DFT results

Crystal & System & Method & Remark & Result \\
\hline
gaseous [ZnF2]2 & name: zinc difluoride dimer & B2GP-PLYP-D3(BJ)//ωB97X-D3(BJ) & - & VIE 13.20 eV \\
gamma-indium monoselenide & As$_{Se}$ defect, on the 3a site with 3 In neighbours at a mean 2.65 Å & hybrid DFT (HSE06) & not checked against measurements & highest stable charge state 0.00 e; lowest stable charge state q -1 e \\
oxygen interstitial defect in a-In-Zn-O, In/Zn = 1/3 & at a site where it rests at charge 0 as a peroxide ion, with O bonded to Zn at 2.07 Å, In at 2.28 Å, In at 2.41 Å, and O bonded to Zn at 2.05 Å, Zn at 2.10 Å, In at 2.22 Å & hybrid DFT (HSE06) & a learned potential made the glass; not checked against measurements, and a related check on crystals missed; one site in one model; includes a lasting rearrangement of the glass & (0/2-) level relative to the valence band maximum 1.29 eV \\
gas-phase fragmentation [AlCl₂(OCH₂CF₃)]⁺ → [AlCl₂]⁺ + OCH₂CF₃ & - & ωB97M-V//ωB97X-D3(BJ) & not checked against measurements & ΔE$_{diss}$(0 K) 2.30 eV \\
the reactant complex of the gas-phase silylation ScCl3 + Si2H6 → Sc(SiH3)Cl2 + SiH3Cl & singlet & PW6B95-D3(BJ)//ωB97X-D3(BJ) & not checked against measurements & ΔH(298 K) relative to separated reactants -51.0 kJ/mol \\
hydroxylated monoclinic HfO$_2$ (001) slab, 7.6 bridging OH per nm², 1.9 OH per nm² replaced by Br & reaction OH(surface) + 1/2 Br2(g) → Br(surface) + 1/2 O2(g) + 1/2 H2(g), 1.05 nm² cell & r2SCAN+rVV10 & not checked against measurements & average reaction energy from zero to this coverage 1.95 eV \\
bare W(110) slab & reaction [C8H18O3P]* + Mo(CO)6 → [C8H18O3P]Mo(CO)5* + CO at a full inhibitor layer of octylphosphonic acid (bound by OctPO3H2 → PC8H18O3* + ½ H2; 5.4 per nm²), less one molecule per cell,, 1.48 nm² cell, gas at 10 Pa & transition-state theory on r2SCAN+rVV10 & not checked against measurements; from a constrained structure, not a true saddle; the final products' energy is unknown; the reference layer relaxed to a lower form; with estimated vibrations & log10 of the net rate per site in s⁻¹ at 150 °C, ignoring competing reactions -57.9; log10 of the net rate per site in s⁻¹ at 250 °C, ignoring competing reactions -47.3; log10 of the net rate per site in s⁻¹ at 350 °C, ignoring competing reactions -40.1 \\
two-atom system of uncharged Cu and Cs in free space & lowest electronic state found, spin-unrestricted & scalar-relativistic r2SCAN & - & ⟨S²⟩ at 1.4 Å 0.00; ⟨S²⟩ at 1.5 Å 0.00; ⟨S²⟩ at 1.6 Å 0.00; ⟨S²⟩ at 1.8 Å 0.00; ⟨S²⟩ at 2 Å 0.00; ⟨S²⟩ at 2.2 Å 0.00 \\